Calculated properties

RPBE gives diffusion of zirconium along the Σ3 (112)[11̄0] symmetrical tilt grain boundary in body-centered cubic molybdenum (remark: the same calculation in r2SCAN missed its lab check) an E_m of the substitutional Zr–Mo vacancy pair along [11̄0] of 1.58 eV and an E_m of the substitutional Zr–Mo vacancy pair along [111̄] of 1.63 eV.